Simulation summary

According to r²SCAN+rVV10, anatase TiO2 with 2 La for Ti and 1 O vacancy in 12 formula units (lowest arrangement found, stress-free, space group P1, the ideal anatase cell's axes a ≤ b) (remark: this method missed its lab check; the anatase cell is partly reconstructed) has an a-axis soft-mode frequency of 279 cm-1, an ω$_{soft}$ (E ∥ b) of 276 cm-1, a soft phonon frequency for polarization along c of 274 cm-1, a fraction of the a-axis ionic permittivity due to the soft mode of 0.09, a soft-mode share of the b-axis lattice permittivity of 0.15 and a c-axis soft-mode contribution normalized to the c-axis ionic dielectric constant of 0.07. At the r²SCAN-D4//ωB97X-D3(BJ) level, the polar dissociation of an isolated SO$_{2}$I$_{2}$ molecule by electron impact to isomerized SOI$_{2}$⁺ and O⁻ (remark: not checked against measurements) shows a thermochemical threshold at 0 K of 11.72 eV. According to r²SCAN+rVV10, the etch step *NH2 + *NH → *N + NH3(g) (NH3 forming from NH2 and a neighbouring NH; once the site has reacted with 3 HF) on unpassivated AlN(10-10) surface (surface unit cell of 0.93 nm²) (remark: not checked against measurements; a better way to the gas may need less) has a product desorption energy of 2.13 eV. According to HSE06 on r²SCAN geometries, an In atom (bonded to 5 O; to 4 O without the defect; 3.61 Å from the defect) at an O vacancy (charge 0; the missing O was bonded to 1 In, 1 Ga and 2 Zn; nearest metals Ga at 1.8 Å, In at 2.3 Å, Zn at 2.5 Å, Zn at 2.5 Å and Zn at 3.2 Å) in a-InGaZnO$_{4}$ (remark: such values missed their lab check, which had only other elements; a learned potential made the glass) has a ¹¹⁵In quadrupole coupling C_Q (eQV_zz/h) of -286 MHz. According to scalar-relativistic r²SCAN, the isolated neutral Y–Bi diatomic system (putative electronic ground state) has a highest occupied orbital eigenvalue ε$_{H}$ at 0.35 Å of -2.85 eV, a highest occupied orbital eigenvalue ε$_{H}$ at 0.4 Å of -2.31 eV, a highest occupied orbital eigenvalue ε$_{H}$ at 0.45 Å of -3.19 eV, a highest occupied orbital eigenvalue ε$_{H}$ at 0.5 Å of -3.30 eV, a highest occupied orbital eigenvalue ε$_{H}$ at 0.6 Å of -4.52 eV and a highest occupied orbital eigenvalue ε$_{H}$ at 0.7 Å of -4.43 eV. At the LAK level, LaCuPb (P63/mmc) (r2SCAN structure) shows a (ρ₀λ)_a, constant mean free path of 51.7 ×10⁻¹⁶ Ω m², a (ρ₀λ)_c, constant mean free path of 93.1 ×10⁻¹⁶ Ω m² and a resistivity × mean free path (constant MFP, based on direction-averaged conductivity) of 60.7 ×10⁻¹⁶ Ω m². According to r²SCAN+rVV10, a vacuum-separated HfO$_{2}$ (111) slab containing 3 cation planes and constructed from the non-centrosymmetric orthorhombic structure (space group Pca2_1) (polar c axis, 45 Å² surface cell with 4 H$_{2}$O adsorbed per face and 1 H⁺ moved from the P+ face to the P− face) (remark: not checked against measurements; some molecules are loosely bound and turn easily; sensitive to the arrangement of H; the k-mesh can miss a band edge) has an electron affinity E$_{vac}$ − E$_{C}$ (bulk E$_{C}$, surface with positive bound polarization charge) of 1.22 eV and an electron affinity from the bulk CBM at the negative polar surface of 0.34 eV. At the PBE0-D3(BJ) level, the gas-phase reaction Si(NiPr2)(OMe)3 → SiH(OMe)3 + iPrN=CMe2 shows an absolute wavenumber of the transition state's imaginary normal mode of 601 cm-1, a TS C-H bond distance (cleaving bond) of 1.873 angstrom, a TS Si-N bond distance (cleaving bond) of 1.856 angstrom and a transition-state Si-H bond length (bond being formed) of 1.675 angstrom. At the rev-vdW-DF2 level, TiF2 adsorbed on Si-terminated C49-TiSi2(021) (axes a < c < b) (remark: the surface itself rearranges) shows a closest Ti(ads)–Si(surf) contact of 2.50 angstrom, a d$_{min}$(Ti_ads-Ti_surf) of 3.10 angstrom, a closest F(ads)–Ti(surf) contact of 2.01 angstrom and a max. Ti-F bond length (adsorbate) of 1.93 angstrom. According to r²SCAN molecular dynamics, one impact of a neutral 6.8 eV Xe atom on bare Pt(111) surface (30° off normal, 0 K slab, initial line of flight 1.73 and 1.21 Å from two Pt atoms of the top layer, depth z positive into the slab from the outermost host atom) (remark: one trajectory, not a mean) has a projectile kinetic energy at 1.3 fs of 6.86 eV, a projectile kinetic energy at 24 fs of 6.91 eV, a projectile kinetic energy at 44.4 fs of 6.89 eV, a projectile kinetic energy at 65 fs of 6.55 eV, a projectile kinetic energy at 86.6 fs of 5.25 eV and a projectile kinetic energy at 113.4 fs of 1.80 eV. According to ωB97M-V without VV10//ωB97X-D3(BJ), gaseous GeH2(NH2) (name: amidodihydridogermanium) (remark: not checked against measurements) has an isotropic static electronic polarizability of 7.04 Å³. According to PBEsol, polar orthorhombic (Pca21) Hf$_{0.5}$Zr$_{0.5}$O$_{2}$ with Ba on 3.12% of the cation sites and compensating vacancies on 1.56% of the O sites (one Zr$_{16}$Hf$_{15}$BaO$_{63}$ quasi-random supercell as a single-domain (111) film, equibiaxial strain of +1%, Voigt axes set with 1 on the long axis and 3 on the polarization vector counted from the fluorite structure) (remark: not checked against measurements) has an e33 of -1.34 C/m2, an e31 of -1.80 C/m2, an e32 of -1.72 C/m2, an e15 of -0.33 C/m2 and an e24 of 0.63 C/m2.